Computed values

According to DFT-r2SCAN, TiW (space group Fd-3m) has a vibrational free energy (50 K) of 31 meV/atom, a vibrational free energy (100 K) of 28 meV/atom, a vibrational free energy (200 K) of 9 meV/atom, a vibrational free energy (298 K) of -20 meV/atom, a vibrational free energy (600 K) of -151 meV/atom and a vibrational free energy (1000 K) of -386 meV/atom.
At the r2SCAN+U+rVV10 level, K2WBr6 (space group I4/m) shows a vibrational free energy (50 K) of 18 meV/atom, a vibrational free energy (100 K) of 10 meV/atom, a vibrational free energy (200 K) of -21 meV/atom, a vibrational free energy (298 K) of -64 meV/atom, a vibrational free energy (600 K) of -238 meV/atom and a vibrational free energy (1000 K) of -530 meV/atom.
At the DFT-r2SCAN level, Ba2Fe2OSe2F2 (space group I4/mmm) shows a vibrational free energy (50 K) of 31 meV/atom, a vibrational free energy (100 K) of 27 meV/atom, a vibrational free energy (200 K) of 8 meV/atom, a vibrational free energy (298 K) of -22 meV/atom, a vibrational free energy (600 K) of -157 meV/atom and a vibrational free energy (1000 K) of -395 meV/atom.
At the r2SCAN+rVV10 level, 2H-LaBr2 (space group P6_3/mmc) shows a vibrational free energy (50 K) of 19 meV/atom, a vibrational free energy (100 K) of 12 meV/atom, a vibrational free energy (200 K) of -17 meV/atom, a vibrational free energy (298 K) of -57 meV/atom, a vibrational free energy (600 K) of -225 meV/atom and a vibrational free energy (1000 K) of -507 meV/atom.